Computed values

Q: What does OFR2 give for a Bi atom occupying a Nb lattice site in trigonal niobium monosulfide in P3m1 (1 of 18 replaced)?
A: The N(E) within ~0.4 eV of EF is 0.641 states/eV per atom.

Q: What does HSEsol give for Au6InSn3 in Cmc21?
A: The N(E) within ~0.4 eV of EF is 0.312 states/eV per atom.

Task: estimate the hybrid DFT (HSE06) result for monoclinic Zr5TaRu8AlGa in P2/m.
Answer: N(E) within ~0.4 eV of EF 0.210 states/eV per atom and mixing enthalpy with respect to P2/m Zr5TaRu8Ga2 and P2/m Zr5TaRu8Al2 -0.260 meV atom⁻¹

Task: estimate the hybrid DFT (HSE06) result for a neutral F interstitial in monoclinic NbSi3C4 in Pm (calculated in a cell of 32 atoms).
Answer: N(E) within ~0.4 eV of EF 0.101 states/eV per atom

Q: What does hybrid DFT (HSE06) give for monoclinic Pt2MgGa2 in Cm?
A: The N(E) within ~0.4 eV of EF is 0.289 states/eV per atom and the mixing enthalpy with respect to P-3m1 Pt2Mg3 and P-3m1 Pt2Ga3 is -50.69 meV atom⁻¹.

Task: estimate the DFT (PBEsol) result for triclinic Ir6Te15Se in P-1 (distant pair).
Answer: N(E) within ~0.4 eV of EF 0.328 states/eV per atom and binding energy Eb of the defect pair (negative for attraction) 0.001 eV

Q: What does DFT (r2SCAN) give for a Ni atom occupying a Co lattice site (site 4 of 5) in hexagonal IrCo9 in P-6m2 (2.78% Ni doping)?
A: The N(E) within ~0.4 eV of EF is 0.840 states/eV per atom, the spin polarization around the Fermi energy is -58.38 %, the M_tot per cell is 65.2 Bohr magnetons and the maximum local spin moment is 1.974 Bohr magnetons.

Q: What does optB88-vdW give for a neutral Al vacancy (site 3 of 4) in BaCa3Al8 in R3m (48-atom cell)?
A: The N(E) within ~0.4 eV of EF is 0.518 states/eV per atom.

Task: estimate the rVV10 result for hexagonal ruthenium(III) iodide in P63/mcm (remark: doubtful: the cell's symmetry or starting geometry may have kept it from a lower structure).
Answer: N(E) within ~0.4 eV of EF 0.936 states/eV per atom

Task: estimate the DFT-LDA result for tetragonal Ba2ZnAl7 in P-4m2.
Answer: N(E) within ~0.4 eV of EF 0.312 states/eV per atom

Task: estimate the optB88-vdW result for tetragonal PdAl5 in I4/mcm.
Answer: N(E) within ~0.4 eV of EF 0.267 states/eV per atom

Task: estimate the DFT (r2SCAN) result for MoReS3Te in Pm.
Answer: N(E) within ~0.4 eV of EF 0.409 states/eV per atom

Task: estimate the HSE12s result for neutral interstitial Zr in hexagonal ZrTiCSe in P-6m2 (calculated in a cell of 32 atoms).
Answer: N(E) within ~0.4 eV of EF 0.322 states/eV per atom

Task: estimate the HLE17 result for a neutral H interstitial in rhombohedral Ti6NbMoC4 in R3m (calculated in a cell of 24 atoms).
Answer: N(E) within ~0.4 eV of EF 0.807 states/eV per atom

Task: estimate the OFR2 result for YCoRhB2C in I-4m2 (remark: doubtful: the average over energy may be far from the value at the Fermi level itself, and can even change the other way).
Answer: N(E) within ~0.4 eV of EF 0.665 states/eV per atom

Q: What does HSEsol give for an As atom occupying a S lattice site (site 2 of 5) in monoclinic NbW2S5Te in Cm (10% As doping)?
A: The N(E) within ~0.4 eV of EF is 0.333 states/eV per atom.